1. wurtzite indium(III) nitride in P6_3mc: PBE0 calculated smallest direct gap 1.354 eV [lab value: band gap = 0.67 eV]
2. ZnO in F-43m, -3% uniaxial strain along [111]: GW (G0W0@PBE) calculated smallest direct gap 1.781 eV [lab value: unstrained ZnO (zinc blende, F-43m): band gap = 3.27 eV]